First-principles data

Q: What does r2SCAN+rVV10 give for ClGaLu (space group P-3m1, trigonal)?
A: The total magnetic moment per atom is 0.00 Bohr magnetons per atom.

Task: estimate the r2SCAN+rVV10 result for Mo2OsB2 (space group Pnnm).
Answer: total magnetic moment per atom 0.00 Bohr magnetons per atom

Q: What does r2SCAN+rVV10 give for beta-molybdenum diboride?
A: The total magnetic moment per atom is 0.00 Bohr magnetons per atom.

Q: What does r²SCAN give for Au2Sc2Sn (space group P4/mbm, tetragonal)?
A: The total magnetic moment per atom is 0.00 Bohr magnetons per atom.

Task: estimate the r²SCAN result for Mg26NiO27 (space group Fm-3m, cubic) (remark: the magnetic order is undecided).
Answer: total magnetic moment per atom 0.04 Bohr magnetons per atom

Q: What does r²SCAN give for As26Ga27Ge (space group F-43m, cubic)?
A: The total magnetic moment per atom is 0.00 Bohr magnetons per atom.

Task: estimate the r²SCAN result for Cu26Ta (space group Fm-3m, cubic).
Answer: total magnetic moment per atom 0.00 Bohr magnetons per atom

Q: What does r²SCAN give for oldhamite (calcium sulfide)?
A: The total magnetic moment per atom is 0.00 Bohr magnetons per atom.

Q: What does r2SCANh give for AsGa16N15 (space group P3m1, trigonal)?
A: The total magnetic moment per atom is 0.00 Bohr magnetons per atom.

Q: What does r²SCAN give for Si31P (space group I-43m)?
A: The total magnetic moment per atom is 0.00 Bohr magnetons per atom.

Task: estimate the r²SCAN result for As26Ga27Se (space group F-43m, cubic).
Answer: total magnetic moment per atom 0.00 Bohr magnetons per atom

Q: What does r²SCAN give for ScAu2Ga (space group Fm-3m)?
A: The total magnetic moment per atom is 0.00 Bohr magnetons per atom.

Q: What does r²SCAN give for Cu26Y (space group Fm-3m, cubic)?
A: The total magnetic moment per atom is 0.00 Bohr magnetons per atom.

Q: What does r²SCAN give for GaAs (gallium arsenide)?
A: The total magnetic moment per atom is 0.00 Bohr magnetons per atom.

Q: What does r2SCAN+rVV10 give for B3Os2 (space group P6_3/mmc, hexagonal)?
A: The total magnetic moment per atom is 0.00 Bohr magnetons per atom.

Task: estimate the r²SCAN result for AuSc (space group Pm-3m, cubic).
Answer: total magnetic moment per atom 0.00 Bohr magnetons per atom